With r²SCAN, we obtain for cubic MgZrRhZn in F-43m, #216 a real part of the dielectric constant at a wavelength of 633 nm of 7.8 and an imaginary permittivity ε″ at 633 nm of 15.

With r²SCAN, we obtain for tetragonal La2Ni4BiAs3 in P-4m2, #115 a real part of the dielectric constant at a wavelength of 633 nm of 4.2 and an imaginary permittivity ε″ at 633 nm of 15.

Calculations on tetragonal Sr2Rh3PdGe4 in P-4m2, #115 with r²SCAN yield a real part of the dielectric constant at a wavelength of 633 nm of -7.6 and an imaginary permittivity ε″ at 633 nm of 8.4.

Calculations on ZrTi5 in P-62m with r²SCAN yield a real part of the dielectric constant at a wavelength of 633 nm of -0.02 and an imaginary permittivity ε″ at 633 nm of 31.

Calculations on LaPd3Al2 in Cmcm with r²SCAN yield a real part of the dielectric constant at a wavelength of 633 nm of -7.8 and an imaginary permittivity ε″ at 633 nm of 16.

With r²SCAN, we obtain for orthorhombic HfZr5Zn6 in Cmmm, #65 a real part of the dielectric constant at a wavelength of 633 nm of 8.5 and an imaginary permittivity ε″ at 633 nm of 29.

With r²SCAN, we obtain for orthorhombic Sc6Zn2In in Immm, #71 a real part of the dielectric constant at a wavelength of 633 nm of -5.0 and an imaginary permittivity ε″ at 633 nm of 13.

Calculations on cubic VCrRuGe in F-43m, #216 with r²SCAN yield a real part of the dielectric constant at a wavelength of 633 nm of 28 and an imaginary permittivity ε″ at 633 nm of 22.